DFT results

When a neutral S(Se) center (site 1 of 7) in Cd6Zn2SSe7 in P3m1, #156 (relative to the pure elements, supercell of 48 atoms) is calculated with SCAN+rVV10 (remark: doubtful: it includes the strain energy of another functional's geometry), the defect formation enthalpy ΔH_f is -0.09 eV.
We ran vdW-DF2 on a P(Si) center (site 7 of 7) in GeSi13 in Cm, #8 (on 1 of 65 sublattice sites) (remark: doubtful: it includes the strain energy of another functional's geometry) and found that its energy of substitution is 0.65 eV.
We ran r²SCAN on the (10-10) surface of TiPo in P63/mmc (6.5 Å film) and found that its WF is 3.91 eV.
When the (001) surface of FrGaS2 in C2/c (8.2 Å film) is calculated with PBEsol, the calculated band-gap energy is 2.55 eV.
When a neutral V(Y) center (site 2 of 3) in Y5S6 in C2/m, #12 (33-atom simulation cell) is calculated with r²SCAN, the average outward breathing displacement of the defect's nearest neighbours is 0.054 Å and the maximum displacement of a host atom from its unrelaxed position is 0.096 Å.
When a (100)-oriented surface of Nb8Au in I4/mmm, #139 (t_film = 4.8 Å) is calculated with HSE06, the WF is 3.58 eV.
We ran HSE06 on Zn3Se2Te in Cc, #9 and found that its m_e* is 0.13 m_e.
We ran HSE06 on LiCaBi in Pnma and found that its calculated minimum direct band gap is 1.071 eV.
When a (11-20)-oriented surface of BaOsF6 in R-3m, #166 (t_film = 11.3 Å) is calculated with r2SCAN+rVV10, the ionisation energy is 5.41 eV.
When NbIr3 in P6_3/mmc, #194 is calculated with MACE-MPA-0 (machine-learned potential), the E_form is -0.56 eV/atom.
When a neutral Ti(Ir) center in Ti3Ir in Immm, #71 (36-atom simulation cell) is calculated with r²SCAN, the average outward breathing displacement of the defect's nearest neighbours is 0.038 Å and the maximum displacement of a host atom from its unrelaxed position is 0.126 Å.
We ran r²SCAN on a Sr(Nb) center (site 1 of 3) in Nb5Si3 in Fmmm, #69 (on 1 of 20 sublattice sites) and found that its lattice parameter a is 9.439 Å, its b-axis length is 9.426 Å, its c-axis lattice parameter is 11.88 Å, its average nearest-neighbor distance at the 4-coordinate dopant site is 2.709 Å and its relative change in volume per atom is 2.595 %.
We ran HSE06 on a neutral V(Ir) center in Zr4IrGa in I422, #97 (24-atom simulation cell) and found that its electronic DOS in a window of about ±0.4 eV centered on the Fermi energy is 0.783 states/eV per atom.
We ran WC on a (100)-oriented surface of SrTe2 in I4/mcm, #140 (t_film = 10.4 Å) and found that its electron affinity is 3.77 eV.
We ran BEEF-vdW on GdNbO4 in C2/c, #15 and found that its largest single-site spin moment (m_max) is 6.759 Bohr magnetons.
We ran r²SCAN on Mn2TiS4 in C2/m, #12 (remark: doubtful) and found that its E_form is -1.24 eV/atom.
When a neutral Sc(Co) center in ScRh2CoB in P4/mmm, #123 (30-atom simulation cell) is calculated with HSE06, the electronic DOS in a window of about ±0.4 eV centered on the Fermi energy is 0.234 states/eV per atom, the near-E_F spin polarization is -3.35 %, the net μ_spin per cell is 7.346 Bohr magnetons and the largest single-site spin moment (m_max) is 1.710 Bohr magnetons.
We ran r²SCAN on a (0001)-oriented surface of Ta2Mo3 in R-3m, #166 (t_film = 9.3 Å) and found that its mean distance to the closest neighbouring atom is 2.648 Å, its film thickness measured between the outermost atomic centers is 7.938 Å and its shortest interatomic distance d_min is 2.544 Å.
When a 2D form of Sb4S2SeTe3 in Cm, #8 (3 ML) is calculated with r2SCAN+D3(BJ), the cleavage energy E_cl is 0.42 J m⁻².
We ran mBEEF on Pb substituting for Mg in MgSc3Au2 in Pmc21 (1 in 4) and found that its electronic DOS in a window of about ±0.4 eV centered on the Fermi energy is 0.640 states/eV per atom.
When a neutral V(N) center in BaPtN in P4_2/mmc, #131 (24-atom simulation cell) is calculated with HSE06, the electronic DOS in a window of about ±0.4 eV centered on the Fermi energy is 0.269 states/eV per atom.
When a (110)-oriented surface of YAuAgAl in F-43m, #216 (t_film = 7.1 Å) is calculated with PBEsol, the surface formation energy is 1.13 J m⁻².
We ran PBEsol on a (11-20)-oriented surface of InGeTe2 in R-3m, #166 (t_film = 8.5 Å) and found that its calculated band-gap energy is 0.00 eV.
We ran AM05 on Sc6InGa5 in Immm, #71 and found that its electronic DOS in a window of about ±0.4 eV centered on the Fermi energy is 0.617 states/eV per atom.
When Mg4SSe3 in Pmn2_1, #31 is calculated with r²SCAN, the lattice parameter a is 8.347 Å, the b-axis length is 7.228 Å and the c-axis lattice parameter is 6.721 Å.
We ran r2SCAN+SOC on a (11-20)-oriented surface of BaSr2Cu in R-3m, #166 (t_film = 4.3 Å) and found that its electronic DOS in a window of about ±0.2 eV centered on the Fermi energy is 1.428 states/eV per atom.
When TiCoAl in Cmcm, #63 is calculated with SevenNet-0 (machine-learned potential), the G_VRH is 48.44 GPa, the Young's modulus E in the Hill approximation is 132.2 GPa, the Poisson's ratio ν_H in the Hill approximation is 0.364, the polycrystalline P-wave velocity is 6.462 km/s, the transverse elastic wave velocity in the polycrystal is 2.985 km/s and the θ_D from the mean sound velocity is 419.2 K.
We ran HSE06 on Mg2Zn3O5 in C2, #5 and found that its G_VRH is 47.46 GPa, its Young's modulus E in the Hill approximation is 127.6 GPa, its Poisson's ratio ν_H in the Hill approximation is 0.344, its polycrystalline P-wave velocity is 6.637 km/s, its transverse elastic wave velocity in the polycrystal is 3.234 km/s and its θ_D from the mean sound velocity is 474.0 K.
We ran HSE06 on a Se(O) center (site 1 of 3) in K4V2O7 in C2/m, #12 (Se doping level: 14.3%) and found that its calculated widest band gap in the vicinity of the Fermi level is 3.808 eV and its calculated HOMO-LUMO energy gap ΔE_HL is 3.808 eV.
We ran DD-r2SCANH on a neutral V(F) center (site 6 of 6) in CsSnGaF6 in P1, #1 (27-atom simulation cell) (remark: doubtful) and found that its calculated widest band gap in the vicinity of the Fermi level is 4.149 eV.
We ran r2SCAN+rVV10 on La2NiSb in Pnma, #62 and found that its electronic DOS in a window of about ±0.4 eV centered on the Fermi energy is 0.732 states/eV per atom.
We ran PET-MAD-S 1.6 (machine-learned potential) on a (100)-oriented surface of ZrRuAl in Cmcm, #63 (t_film = 4.1 Å) and found that its surface formation energy is 2.10 J m⁻².